First-principles data

the reaction acac* + HI* → Hacac* + I* on Ir(111), Hacac: acetylacetone (enol), acac: acetylacetonate
functional: harmonic transition-state theory on r²SCAN+rVV10//rev-vdW-DF2
remark: the same calculation in rev-vdW-DF2 missed its lab check on barriers; the path may rise further; only an estimate, as no saddle converged
log10 of the forward rate constant in s⁻¹ (200 °C, per site at unit coverages): 5.3
log10 of the forward rate constant in s⁻¹ (300 °C, per site at unit coverages): 6.6
log10 of the forward rate constant in s⁻¹ (400 °C, per site at unit coverages): 7.5
log10 of the backward rate constant in s⁻¹ (300 °C, per site at unit coverages): -7.8

P-doped SiGe (F-43m, 7.3×10²⁰ cm⁻³, 3.12% of Si sites substituted), ordered alloy, periodically repeated neutral dopants, lattice constants fixed at the undoped r2SCAN values, no SOC
functional: DFT-r2SCAN
remark: the same calculation in HSE06 missed its lab check
Fermi level above the valence band edge: 0.979 eV
optical effective mass of the electrons: 0.394 m_e
unscreened plasma energy: 1.60 eV

a-InGaZnO₄ cooled at a rate of 3 × 10¹² K/s, O atom (bonded to 2 In, 1 Ga and 1 Zn; 3.20 Å from the defect) at an O vacancy holding one H (charge +1; as H on metal; the missing O was bonded to 1 Ga and 2 Zn; nearest metals Ga at 1.5 Å, Zn at 2.0 Å, Zn at 2.6 Å, Ga at 2.9 Å and Ga at 2.9 Å)
functional: LAK on r²SCAN geometries
remark: such values missed their lab check; a learned potential made the glass; includes a lasting rearrangement of the glass
quadrupole coupling C_Q of ¹⁷O: 2.05 MHz

amorphous SiO2 with 4.1 OH per nm², reaction O-H* + Hf(NMe2)4 → O-Hf(NMe2)3* + HNMe2 (Hf(NMe2)4 = tetrakis(dimethylamido)hafnium) at a full inhibitor layer of (3-aminopropyl)triethoxysilane (bound by APTES + H* → SiC7H18NO2* + C2H6O; 1.4 per nm²), 1.45 nm² cell
functional: rev-vdW-DF2//r²SCAN+rVV10
remark: not checked against measurements; one patch of a glass that a learned potential made; the slab has a lower form
reaction energy (from the separated reactants to the adsorbed products): -0.25 eV
reaction energy (from the separated reactants to the separated products): -0.66 eV

an O vacancy with added F near the interface of amorphous SiO2 on amorphous InGaZnO4, 1.2 Å into the amorphous InGaZnO4 from interface 2
functional: HISS
remark: one site in one model; shallow levels aren't counted
stable charge across the gap of amorphous InGaZnO4: 1 e

isolated neutral Li–Si diatomic system, classical trajectories on the repulsive branch of the lowest potential curve found, at the stated c.m. energy
functional: scalar-relativistic Hartree-Fock
remark: not checked against measurements
momentum-transfer cross section (at 100 eV): 1.38 Å²
momentum-transfer cross section (at 300 eV): 0.656 Å²
momentum-transfer cross section (at 1000 eV): 0.220 Å²
momentum-transfer cross section (at 3000 eV): 0.0660 Å²

isolated Mo adatom on W(110) with 25% Co in the top layer
functional: r²SCAN+rVV10
remark: not checked against measurements; the added element's arrangement is assumed
hopping diffusion barrier in the easiest direction: 1.037 eV
barrier for exchange with a surface atom: 2.042 eV

F_O in amorphous In-Ga-Zn-O (In:Ga:Zn = 2:1:3), at an O site with original bond lengths of 1.85 and 2.10 Å (Zn–O) and 2.15 Å (In–O)
functional: DFT-r2SCAN
remark: a learned potential made the glass; not checked against measurements; one site in one model; in a larger cell the conduction band may take its electrons; includes a lasting rearrangement of the glass
transition level below conduction band (+1/-1): -1.40 eV

added Li atom in a-MgAl₂O₄, electron chemical potential at midgap
functional: r²SCAN+rVV10 on r²SCAN geometries
remark: not checked against measurements; a learned potential made the glass
most stable charge state: 1 e

bare (001) surface of C54-TiSi₂, C atom (in C2H6N; bonded to 3 H and N; one of 6 alike) of reacted Sn(NMe2)4 (split into C2H6NSn (on Si and Ti), 2 × C2H6N (on Ti) and C2H6N (on Si)), surface concentration Γ = 0.64 nm⁻²
functional: PBEsol ΔSCF on r²SCAN+rVV10 geometries
remark: not checked against measurements; the thin slab distorts; the surface is metastable, as it has a lower form; other products may be lower
core-level C 1s binding-energy shift (relative to C bonded to 3 H and N in gaseous Sn(NMe2)4, after adding the adsorbate-free surface's work function): -1.66 eV

Si vacancy near the interface of SiO2 on 4H-SiC(11-20), 0.7 Å into the 4H-SiC from interface 2, at a site bonded to 3 C + 1 O, Fermi level at the VBM of 4H-SiC, against Si
functional: DFT-r2SCAN
remark: one site in one model; the defect moves or rebonds away from this site; includes a wider rearrangement of the stack; probably a metastable form; not checked against measurements
formation energy (charge -2): 7.83 eV

H–Si(111) (one H on each surface Si), ordered monolayer of the alkyne C10H18 (Si-H* + R-C≡CH → Si-CH=CHR*, R = octyl), packing density 3.13 molecules/nm², 2 per supercell
functional: rev-vdW-DF2
remark: this kind of calculation missed its lab check; such tilts were far too large
mean tilt of the tails from the surface normal: 55.5 degrees

free-standing β-Ga₂O₃ (100) slab (C2/m phase) with 6 cation layers, indexed on a 12.2 × 3.0 × 5.8 Å cell, 2×1 cell, with 1 × (O replaced by 2 F) on each face per 35 Å² cell
functional: r²SCAN+rVV10
remark: not checked against measurements; the k-mesh can miss a band edge
electron affinity (from the bulk band edge, mean of both faces): 6.62 eV

amorphous TiO₂ with 4.1 OH/nm², reaction O-H* + MoO2Cl2 → O-MoOCl2(OH)*, surface cell area 1.46 nm²
functional: HSE06-D3(BJ)//r²SCAN+rVV10
remark: r2SCAN+rVV10 missed its lab check on barriers; a lower path may exist; one patch of a glass that a learned potential made
activation barrier (from the adsorbed state): 1.40 eV
transition-state energy (relative to the separated reactants): -0.02 eV

reaction BCl(g) → B(g) + Cl(g)
functional: CCSD(T)//ωB97X-D3(BJ)
remark: not checked against measurements
bond dissociation energy at 0 K: 5.21 eV

transition state of the gas-phase oxygen transfer Ir(acac)(CO)2 + N2O → IrO(acac)(CO)2 + N2, singlet path, step 1 of 2; acac: acetylacetonate
functional: ωB97X-D3(BJ)
magnitude of the imaginary frequency: 739 cm-1
Ir-N distance (additional bond between the two reactants): 3.70 Å
Ir-N Mayer bond order (additional bond between the two reactants): 0.13
total Hirshfeld charge on the first reactant's atoms: 0.23 e